DFT results

Task: estimate the r2SCAN ΔSCF result for the Sb-O pair (Sb_Ge–O_i) in diamond-cubic Ge (at the measured lattice, charge +1, atom: Ge with 1 O at 1.79 Å, 2 Ge at 2.41 to 2.42 Å and 1 Sb at 2.60 Å, 1.8 Å from the defect) (remark: such values missed their lab check; one k-point can split like atoms by about 0.3 eV; it made Ge-O's shifts about four times too small).
Answer: ΔEB(Ge 2p) relative to the perfect crystal 0.66 eV